At the HSE level, monoclinic Rb<sub>6</sub>TaNbSe<sub>6</sub>Te<sub>2</sub> (Cm) shows a mean separation ⟨d⟩ between niobium and its 4 closest neighbors of 2.455 Å and a mean separation ⟨d⟩ between tantalum and its 4 closest neighbors of 2.455 Å.

At the r²SCAN level, Cd2Nb2O7 (C2/m) shows a mean separation ⟨d⟩ between niobium and its 4 closest neighbors of 1.870 Å.

According to r²SCAN, monoclinic Cd<sub>2</sub>TaNbO<sub>7</sub> (Cm) has a mean separation ⟨d⟩ between niobium and its 4 closest neighbors of 1.869 Å and a mean separation ⟨d⟩ between tantalum and its 4 closest neighbors of 1.882 Å.

At the r²SCAN level, Zr3TiNb2Sn2Pb (Amm2) shows a mean separation ⟨d⟩ between niobium and its 4 closest neighbors of 2.827 Å.